RPBE predicts that hafnium at the Σ9 (114)[1-10] symmetric tilt grain boundary in bcc molybdenum (one solute atom per 0.84 nm²) (remark: only its sign in r2SCAN was checked against measurements) has a Rice-Wang change in cleavage work per impurity atom (negative when embrittling), impurity at its minimum-energy site on either cleaved surface of 0.46 eV.
RPBE predicts that Ta at the Σ19(331)[1-10] STGB in fcc Cu (one solute atom per 1.11 nm²) (remark: only its sign in r2SCAN was checked against measurements) has a Rice-Wang change in cleavage work per impurity atom (negative when embrittling), impurity at its minimum-energy site on either cleaved surface of 0.12 eV.